{"compound": "tetragonal AlCuMg2Se4", "space_group": "#121", "system": "+1.5% equibiaxial strain in (100)", "method": "PET-OMAD-S (machine-learned potential)", "remark": "without LO-TO splitting", "highest-frequency Γ mode without LO–TO splitting [1/cm]": 337}